First-principles data

With PBEsol on rescaled r2SCAN geometries, we obtain for the bound He–vacancy pair, with the vacancy on the Ti site, in TiSi₂ (titanium disilicide) (Fddd) (He next to 10 Si and 4 Ti, including the vacancy's formation, He taken from He gas, removed Ti referred to the pure element) (remark: not checked against measurements) a solution energy (without zero-point energy) of 5.24 eV and a solution energy (with zero-point energy from r2SCAN) of 5.34 eV.
Calculations on the bound O–vacancy pair, with the vacancy on the Si site, in IrSi (iridium monosilicide) (Pnma) (O next to 2 Si and 1 Ir, including the vacancy's formation, O taken from H2O with release of H2, removed Si referred to the pure element) with RPBE on rescaled r2SCAN geometries (remark: not checked against measurements) yield a solution energy (without zero-point energy) of 4.90 eV and a solution energy (with zero-point energy from r2SCAN) of 4.68 eV.